Computed values

r²SCAN+rVV10 gives CrTe$_{5}$ (space group P2/m) a logarithmic volume derivative of the magnetic moment of 0.54 and a hydrostatic bulk modulus of 38.1 GPa.

DFT-r2SCAN predicts that V$_{3}$Co$_{2}$Pt$_{3}$ (space group Pmmm) has a logarithmic volume derivative of the magnetic moment of 5.63 and a hydrostatic bulk modulus of 213 GPa.

DFT-r2SCAN gives Er$_{2}$Ni$_{3}$B$_{6}$ (space group Cmmm) (remark: 4f moments left out) a logarithmic volume derivative of the magnetic moment of 5.71 and a hydrostatic bulk modulus of 201 GPa.

DFT-r2SCAN predicts that EuAg$_{5}$ (space group P6/mmm) has a logarithmic volume derivative of the magnetic moment of -0.03 and a hydrostatic bulk modulus of 72.6 GPa.